Simulation summary

r2SCAN+rVV10 predicts that a vacuum-separated ZrO2 (001) slab containing 8 cation layers and constructed from the monoclinic structure (space group P21/c) (each surface carrying 2 added H2O per 27 Å²) (remark: not checked against measurements) has a surface stress fxx (x along the 5.13 Å cell edge, tensile > 0) of 0.03 N/m, a surface stress f⊥ (perpendicular to the 5.13 Å cell edge, positive for tension) of 1.25 N/m and a surface shear stress magnitude along the 5.13 Å cell vector of 0.54 N/m.